DFT results

formula & system & theory & remark & principal component of A(¹⁷⁷Hf) with the smallest absolute value [MHz] & intermediate-magnitude principal value of the ¹⁷⁷Hf hyperfine tensor [MHz] & principal component of A(¹⁷⁷Hf) with the largest absolute value [MHz] \\
\hline
monoclinic hafnium(IV) oxide & nearest-neighbor N_O–H_i pair, charge -1, spin 1/2, on the O site with 3 Hf at a mean 2.08 Å, about C1 symmetry, nucleus: Hf with 7 O at 2.02 to 2.26 Å, 3.31 Å from the atom with the most spin & hybrid DFT (HSE06) & hardly checked against measurements for such a metal; this charge is never the stable one; the orbital term is left out, and may be large; the isotropic part lacks core polarization & -3.20 & -8.66 & -10.2 \\